Relaxed structures from a DFT study of Al on Si's site next to interstitial K in SiO2 (P3221)

They can include metastable forms, forms that only their symmetry keeps from distorting, and reference structures, such as a clean host or a free molecule. Many lattices were held, and may come from another functional. Learned potentials proposed many of the starting structures, and made any amorphous part.

A supercell with the defect (1 Al, 1 K, 48 O and 23 Si atoms), relaxed in r2SCAN:
73
Lattice="0 -8.5203 -5.416 0 8.5203 -5.416 9.8384 0 -5.416" pbc="T T T"
O 7.947 0.705 -13.735
O 8.745 3.199 -13.332
O 6.669 -1.499 -12.959
Si 9.43 -4.28 -12.757
Si 9.717 4.294 -12.664
Si 7.31 -0.109 -12.501
O 8.793 5.48 -12.078
O 8.73 -3.066 -11.991
O 6.129 0.734 -11.81
O 6.012 3.346 -11.81
O 3.246 -0.615 -11.425
O 8.489 -0.483 -11.446
Si 6.15 2.053 -10.89
Si 3.769 -2.005 -10.797
Si 8.841 -1.935 -10.833
Si 8.684 6.49 -10.825
O 2.505 2.653 -10.253
O 7.611 -5.982 -10.21
O 5.226 -1.761 -10.159
O 7.61 2.168 -10.246
O 4.995 1.918 -9.784
O 7.798 -2.304 -9.673
O 2.748 -2.523 -9.634
O 0.155 1.651 -9.617
O 7.787 5.839 -9.648
Si 6.317 -2.213 -9.06
Si 3.551 2.123 -9.108
Si 8.549 -6.493 -9
Si 1.266 -2.252 -9.042
Si 8.606 1.933 -9.026
Si 6.383 6.244 -8.925
O 5.952 -3.693 -8.543
O 3.002 0.73 -8.52
O 5.615 4.873 -8.508
O 0.677 -3.644 -8.396
O 8.23 0.611 -8.201
O 8.435 3.237 -8.071
O 3.849 -5.135 -7.882
O 6.308 -1.136 -7.857
O 3.68 3.201 -7.917
O 1.371 -1.188 -7.822
Si 5.092 -4.224 -7.289
Si 4.705 4.294 -7.304
Si 2.283 0.047 -7.23
Si 7.2 -0.015 -7.122
O 3.823 5.432 -6.575
O 1.252 -7.524 -6.499
O 1.311 1.145 -6.527
O 6.217 1.117 -6.539
K 2.225 -3.537 -6.357
O 4.554 -3.018 -6.418
O 0.39 -5.127 -6.197
O 3.33 -0.501 -6.179
O 5.655 3.634 -6.173
O 0.697 3.644 -6.016
O 8.083 -0.634 -5.925
Si 1.068 -6.372 -5.416
Si 1.245 2.27 -5.371
Si 6.147 2.293 -5.431
Al 4.142 -1.73 -5.294
O 0.504 -1.917 -4.834
O 0.316 6.79 -4.805
O 2.685 2.576 -4.711
O 5.56 -1.306 -4.456
O 2.963 -2.446 -4.184
O 0.274 1.798 -4.16
O 5.157 1.895 -4.222
Si 1.498 -2.282 -3.584
Si 3.724 2.164 -3.547
O 0.918 -3.655 -2.934
O 3.24 0.818 -2.804
O 1.429 -1.117 -2.476
Si 2.32 0.006 -1.757

A supercell with the defect (1 Al, 1 K, 48 O and 23 Si atoms), relaxed in HSE06:
73
Lattice="0 -8.5203 -5.416 0 8.5203 -5.416 9.8384 0 -5.416" pbc="T T T"
O 7.945 0.731 -13.721
O 8.771 3.215 -13.351
O 6.692 -1.494 -12.972
Si 9.434 -4.28 -12.751
Si 9.737 4.296 -12.663
Si 7.321 -0.106 -12.503
O 8.815 5.473 -12.067
O 8.724 -3.078 -11.982
O 6.138 0.718 -11.797
O 6.025 3.326 -11.826
O 8.503 -0.488 -11.461
O 3.239 -0.632 -11.439
Si 6.144 2.044 -10.892
Si 3.754 -2.016 -10.8
Si 8.834 -1.938 -10.838
Si 8.675 6.481 -10.822
O 7.597 -5.972 -10.198
O 7.586 2.162 -10.221
O 2.483 2.655 -10.236
O 5.199 -1.768 -10.148
O 4.97 1.924 -9.811
O 7.777 -2.286 -9.69
O 7.764 5.824 -9.666
O 2.724 -2.527 -9.649
O 0.136 1.64 -9.636
Si 6.305 -2.201 -9.063
Si 3.543 2.126 -9.11
Si 8.547 -6.481 -9.002
Si 1.258 -2.247 -9.033
Si 8.603 1.933 -9.022
Si 6.379 6.245 -8.926
O 5.963 -3.677 -8.53
O 3.006 0.736 -8.517
O 5.609 4.885 -8.496
O 0.678 -3.632 -8.379
O 8.241 0.619 -8.184
O 8.45 3.239 -8.075
O 3.868 -5.128 -7.889
O 6.304 -1.116 -7.872
O 3.689 3.2 -7.923
O 1.388 -1.184 -7.822
Si 5.108 -4.227 -7.286
Si 4.705 4.291 -7.302
Si 2.3 0.044 -7.229
Si 7.203 -0.014 -7.124
O 3.82 5.417 -6.567
O 1.266 -7.52 -6.498
O 1.336 1.133 -6.513
O 6.229 1.118 -6.534
K 2.242 -3.56 -6.356
O 4.568 -3.036 -6.401
O 0.393 -5.13 -6.2
O 3.353 -0.51 -6.196
O 5.654 3.626 -6.18
O 0.71 3.628 -6.027
O 8.071 -0.653 -5.932
Si 1.061 -6.375 -5.417
Si 1.247 2.261 -5.368
Si 6.144 2.292 -5.433
Al 4.145 -1.736 -5.297
O 0.489 -1.932 -4.83
O 0.289 6.797 -4.775
O 2.671 2.575 -4.687
O 5.548 -1.306 -4.444
O 2.952 -2.439 -4.199
O 0.259 1.791 -4.177
O 5.146 1.894 -4.237
Si 1.496 -2.271 -3.591
Si 3.727 2.17 -3.543
O 0.938 -3.636 -2.916
O 3.257 0.83 -2.788
O 1.434 -1.091 -2.504
Si 2.326 0.011 -1.763

A supercell with the defect (1 Al, 1 K, 48 O and 23 Si atoms), relaxed in PBEsol:
73
Lattice="0 -8.5203 -5.416 0 8.5203 -5.416 9.8384 0 -5.416" pbc="T T T"
O 7.939 0.675 -13.759
O 8.724 3.181 -13.306
O 6.626 -1.506 -12.941
Si 9.424 -4.281 -12.757
Si 9.709 4.294 -12.665
Si 7.281 -0.104 -12.504
O 8.783 5.496 -12.089
O 8.713 -3.045 -12.019
O 6.093 0.775 -11.848
O 6 3.412 -11.755
O 3.239 -0.591 -11.401
O 8.458 -0.463 -11.428
Si 6.151 2.076 -10.887
Si 3.781 -1.994 -10.795
Si 8.836 -1.928 -10.839
Si 8.699 6.497 -10.815
O 7.636 2.165 -10.276
O 2.52 2.655 -10.269
O 7.634 -5.975 -10.226
O 5.251 -1.736 -10.17
O 5.019 1.911 -9.75
O 7.819 -2.331 -9.656
O 2.779 -2.54 -9.618
O 0.177 1.631 -9.592
O 7.817 5.833 -9.621
Si 6.324 -2.225 -9.057
Si 3.554 2.117 -9.103
Si 8.553 -6.505 -8.997
Si 1.287 -2.265 -9.031
Si 8.615 1.923 -9.031
Si 6.387 6.237 -8.929
O 5.943 -3.721 -8.57
O 2.996 0.712 -8.534
O 5.616 4.851 -8.532
O 0.697 -3.67 -8.395
O 8.239 0.585 -8.217
O 8.419 3.227 -8.067
O 3.836 -5.162 -7.864
O 3.657 3.199 -7.901
O 1.381 -1.211 -7.791
O 6.309 -1.162 -7.831
Si 5.07 -4.213 -7.297
Si 4.702 4.296 -7.309
Si 2.277 0.055 -7.221
Si 7.207 -0.021 -7.117
O 6.21 1.123 -6.557
O 1.278 1.161 -6.553
O 3.82 5.455 -6.594
O 1.231 -7.509 -6.527
O 4.506 -2.972 -6.479
K 2.214 -3.562 -6.331
O 0.364 -5.114 -6.164
O 5.656 3.65 -6.162
O 3.329 -0.436 -6.137
O 0.701 3.671 -6.001
O 8.1 -0.61 -5.9
Si 1.066 -6.373 -5.411
Si 1.251 2.279 -5.376
Si 6.156 2.295 -5.433
Al 4.137 -1.711 -5.303
O 0.514 -1.9 -4.855
O 0.346 6.795 -4.806
O 2.71 2.579 -4.736
O 5.583 -1.31 -4.487
O 2.971 -2.452 -4.184
O 5.182 1.878 -4.206
O 0.299 1.793 -4.144
Si 1.495 -2.288 -3.589
Si 3.73 2.146 -3.553
O 0.904 -3.679 -2.964
O 3.237 0.781 -2.832
O 1.408 -1.142 -2.453
Si 2.31 0 -1.758

A supercell with the defect (1 Al, 1 K, 48 O and 23 Si atoms), relaxed in RPBE:
73
Lattice="0 -8.5203 -5.416 0 8.5203 -5.416 9.8384 0 -5.416" pbc="T T T"
O 7.956 0.629 -13.794
O 8.717 3.142 -13.277
O 6.585 -1.504 -12.927
Si 9.412 -4.29 -12.746
Si 9.694 4.287 -12.662
Si 7.266 -0.099 -12.518
O 8.753 5.491 -12.097
O 8.694 -3.048 -12.015
O 6.089 0.834 -11.9
O 5.995 3.479 -11.678
O 3.241 -0.583 -11.4
O 8.432 -0.454 -11.421
Si 6.171 2.097 -10.88
Si 3.772 -1.997 -10.794
Si 8.825 -1.922 -10.834
Si 8.686 6.501 -10.82
O 7.676 2.171 -10.302
O 2.556 2.638 -10.276
O 7.662 -5.973 -10.231
O 5.254 -1.742 -10.183
O 5.064 1.877 -9.718
O 2.777 -2.542 -9.601
O 7.827 -2.343 -9.637
O 0.208 1.611 -9.578
O 7.805 5.836 -9.619
Si 6.32 -2.231 -9.056
Si 3.582 2.09 -9.097
Si 8.57 -6.528 -8.998
Si 1.273 -2.264 -9.03
Si 8.636 1.914 -9.039
Si 6.367 6.24 -8.927
O 5.948 -3.736 -8.567
O 3.02 0.674 -8.544
O 5.598 4.842 -8.544
O 0.682 -3.68 -8.401
O 8.256 0.557 -8.248
O 8.409 3.206 -8.053
O 3.661 3.166 -7.879
O 3.855 -5.193 -7.841
O 1.352 -1.203 -7.786
O 6.286 -1.15 -7.839
Si 5.07 -4.201 -7.281
Si 4.696 4.29 -7.301
Si 2.266 0.062 -7.221
Si 7.207 -0.014 -7.137
O 1.233 -7.492 -6.553
O 1.268 1.196 -6.58
O 6.218 1.154 -6.593
O 3.789 5.444 -6.595
O 4.495 -2.931 -6.508
K 2.214 -3.568 -6.332
O 0.354 -5.113 -6.136
O 3.304 -0.403 -6.108
O 5.672 3.681 -6.144
O 0.709 3.704 -5.984
O 8.094 -0.597 -5.907
Si 1.085 -6.378 -5.407
Si 1.268 2.299 -5.379
Si 6.175 2.306 -5.439
Al 4.122 -1.692 -5.297
O 0.511 -1.87 -4.857
O 0.342 6.799 -4.818
O 2.739 2.598 -4.748
O 5.572 -1.29 -4.482
O 2.966 -2.453 -4.164
O 5.208 1.861 -4.209
O 0.334 1.793 -4.133
Si 1.479 -2.289 -3.585
Si 3.749 2.132 -3.558
O 0.879 -3.696 -2.985
O 3.242 0.749 -2.866
O 1.382 -1.155 -2.431
Si 2.308 -0.005 -1.768
